## cubic CsKV₂N₄ (F4̄3m)
hybrid DFT (HSE06) results
volume per atom: 17.4 Å^3/atom

## Ag2BiSb (Pma2), 2 + 2 superlattice
DFT (r2SCAN) results
DOS near E_F (about ±0.4 eV): 0.382 states/eV per atom

## tetragonal SrCaMg₂Cu₄ (P4/mmm), superlattice with 2/2 periodicity
DFT (LDA) results
DOS near E_F (about ±0.4 eV): 0.426 states/eV per atom

## trigonal Mn₂Co₂SiGe (P3̄m1), superlattice with 2/2 periodicity
DFT-PBEsol results
Hill shear modulus: 79.56 GPa
Young's modulus (Voigt–Reuss–Hill average): 210.9 GPa
Voigt-Reuss-Hill Poisson ratio ν_VRH: 0.325
isotropic aggregate V_P: 6.180 km s⁻¹
polycrystalline transverse sound velocity: 3.144 km s⁻¹
θ_D^el: 467.5 K

## MnFeNi4Ga2 (P4/mmm)
hybrid DFT (HSE06) results
magnetic moment: 1.14 Bohr magnetons per atom

## orthorhombic Ti₃Sn (Cmcm)
BEEF-vdW results
remark: doubtful: it includes the strain energy of another functional's geometry
formation energy: -0.28 eV atom⁻¹

## orthorhombic TaNbMn₂Fe₂ (Imm2), superlattice with 1/1 periodicity
PET-OMat-S (machine-learned potential) results
formation energy: -0.19 eV atom⁻¹

## orthorhombic Ga₄Se₄TeS (Imm2), superlattice with 1/1 periodicity
SevenNet-0 (machine-learned potential) results
formation energy: -0.57 eV atom⁻¹

## cubic Sc₂IrNi (Fm3̄m)
DFT-PBEsol results
formation energy: -0.78 eV atom⁻¹

## tetragonal CsRbCd₂Sb₂ (P4mm)
PET-OMAD-S (machine-learned potential) results
Hill shear modulus: 11.76 GPa
Young's modulus (Voigt–Reuss–Hill average): 29.28 GPa
second-order elastic constant C11: 40.90 GPa
second-order elastic constant C12: 8.64 GPa
second-order elastic constant C13: 12.45 GPa
second-order elastic constant C33: 25.96 GPa

## tetragonal V₂Ru₄ZnSi (P4/nmm), superlattice with 2/2 periodicity
DFT-PBEsol results
formation energy: -0.47 eV atom⁻¹

## trigonal Li₂TaNbO₄ (P3̄m1), superlattice with 2/2 periodicity
DFT-PBEsol results
mean clamped-ion dielectric constant: 8.128
mean long-wavelength refractive index: 2.851

## tetragonal Pd₄CoNi (P4/nmm)
hybrid DFT (HSE06) results
remark: doubtful: it includes the strain energy of another functional's geometry
formation energy: -0.27 eV atom⁻¹

## LiCo2Si (Fm-3m)
SevenNet-0 (machine-learned potential) results
Hill shear modulus: 65.94 GPa
Young's modulus (Voigt–Reuss–Hill average): 174.8 GPa
second-order elastic constant C11: 217.3 GPa
second-order elastic constant C12: 141.5 GPa
second-order elastic constant C44: 95.53 GPa
Voigt-Reuss-Hill Poisson ratio ν_VRH: 0.325

## Cd3Hg3S4Se2 (P1), 1 + 1 superlattice
DFT (r2SCAN) results
average distance from Cd to its 4 nearest neighbors: 2.587 Å

## ZnSiAsP (P-4), 2 + 2 superlattice
hybrid DFT (HSE06) results
density ρ: 4.082 g/cm3
⟨d_NN⟩: 2.326 Å
unit-cell parameter a: 5.510 Å
cell parameter along the c axis: 10.69 Å
average distance from P to its 4 nearest neighbors: 2.332 Å
average distance from As to its 4 nearest neighbors: 2.396 Å

## tetragonal ScRh₂NiC (P4/mmm)
MS2 results
DOS near E_F (about ±0.4 eV): 0.576 states/eV per atom

## tetragonal Cu₂Ni₂InSb (P4̄m2), superlattice with 2/2 periodicity
LAK results
DOS near E_F (about ±0.4 eV): 0.605 states/eV per atom

## BaGaSnH (P3m1)
HSE03 results
computed band gap E_g: 0.72 eV

## Fe3Co3Pt2 (P21/m), 2 + 2 superlattice
DFT (r2SCAN) results
computed band gap E_g: 0.00 eV

## orthorhombic Cr₂B₃ (Cmcm)
MACE-MPA-0 (machine-learned potential) results
formation energy: -0.44 eV atom⁻¹

## monoclinic CsRbCu₂SSe (Cm), superlattice with 2/2 periodicity
PET-MAD-S 1.6 (machine-learned potential) results
Hill shear modulus: 8.90 GPa
Young's modulus (Voigt–Reuss–Hill average): 22.65 GPa
Voigt-Reuss-Hill Poisson ratio ν_VRH: 0.272
isotropic aggregate V_P: 2.745 km s⁻¹
polycrystalline transverse sound velocity: 1.536 km s⁻¹
θ_D^el: 157.9 K

## WIr2Pt2 (P4/m), 1 + 1 superlattice
rSCAN results
DOS near E_F (about ±0.4 eV): 0.949 states/eV per atom

## tetragonal MgCo₂In (P4/mmm)
MACE-MPA-0 (machine-learned potential) results
volume per atom: 14.7 Å^3/atom